Calculated properties

Task: estimate the r2SCAN result for Cu2ZnSiS4 in Pc.
Answer: magnetic moment per atom 0.00 μB/atom

Task: estimate the r2SCAN result for NbV3C2 in Imma, orthorhombic.
Answer: magnetic moment per atom 0.00 μB/atom

Q: What does r2SCAN+U give for CrW7(P2O7)8 in P-1 (remark: the magnetic order is undecided)?
A: The magnetic moment per atom is 0.05 μB/atom.

Task: estimate the r2SCANh result for GaAl15Si8Se8 in C2, monoclinic.
Answer: magnetic moment per atom 0.00 μB/atom

Task: estimate the r2SCAN result for lead manganite (PbMnO3) in C2/c, monoclinic.
Answer: magnetic moment per atom 0.00 μB/atom

Task: estimate the r2SCAN result for Bi3Ru3O11 in Pn-3, cubic (remark: the magnetic order is undecided).
Answer: magnetic moment per atom 0.04 μB/atom

Q: What does r2SCANh give for cubic PbTiO3 in Pm-3m?
A: The magnetic moment per atom is 0.00 μB/atom.

Q: What does r2SCAN+D4 give for Bi2GeS4 in R3m?
A: The magnetic moment per atom is 0.00 μB/atom.

Task: estimate the r2SCAN result for Ca7GeRu16O48 in Cm.
Answer: magnetic moment per atom 0.00 μB/atom

Q: What does optB86b-vdW give for ScSbS3 in C2/m, monoclinic?
A: The magnetic moment per atom is 0.00 μB/atom.

Task: estimate the r2SCAN result for ScAlCO in P63mc, hexagonal.
Answer: magnetic moment per atom 0.00 μB/atom

Task: estimate the r2SCAN result for Hf4CN in Imma, orthorhombic.
Answer: magnetic moment per atom 0.00 μB/atom

Task: estimate the HSE06 result for SrMg2(PO4)2 in P-3.
Answer: magnetic moment per atom 0.00 μB/atom

Task: estimate the r2SCANh result for Mg8Zn8Si16SbAs31 in P1, triclinic.
Answer: magnetic moment per atom 0.00 μB/atom

Q: What does r2SCAN give for Mg18Hg17BeS36 in C2, monoclinic?
A: The magnetic moment per atom is 0.00 μB/atom.

Q: What does HSE06 give for Mg2Ge2AsP3 in C2?
A: The magnetic moment per atom is 0.00 μB/atom.

Q: What does r2SCAN give for Mg2IrAl3 in P63/mmc, hexagonal?
A: The magnetic moment per atom is 0.00 μB/atom.

Task: estimate the r2SCAN result for ZrInAl in I41/amd, tetragonal.
Answer: magnetic moment per atom 0.00 μB/atom

Task: estimate the r2SCAN+rVV10 result for In5P3Te3 in Pc, monoclinic.
Answer: magnetic moment per atom 0.00 μB/atom

Task: estimate the r2SCAN+rVV10 result for Zn4O3S in I-42m, tetragonal.
Answer: magnetic moment per atom 0.00 μB/atom

Task: estimate the HSE06 result for SrAs3 in C2/m.
Answer: magnetic moment per atom 0.00 μB/atom

Task: estimate the r2SCAN result for Sc2RuSi2 in C2/m, monoclinic.
Answer: magnetic moment per atom 0.00 μB/atom

Task: estimate the r2SCAN+rVV10 result for Hf2Sb3Te in Pnnm, orthorhombic.
Answer: magnetic moment per atom 0.00 μB/atom

Q: What does r2SCAN give for CeTi2O6 in C2/m, monoclinic?
A: The magnetic moment per atom is 0.00 μB/atom.